1. 3C-SiC (F$\bar{4}$3m), point defect Rh$_\text{Si}$, net spin 0 μB at charge +1 and 1 μB at charge 0: HISS + one-dimensional multiphonon theory with HSE06 coupling (remark: the carrier changes its orbital on the way; other routes probably dominate; such values missed their lab check badly, and real capture can be far faster) direct non-radiative multiphonon capture cross-section for holes at 300 K, defect initially in charge state 0 2.1e-24 cm²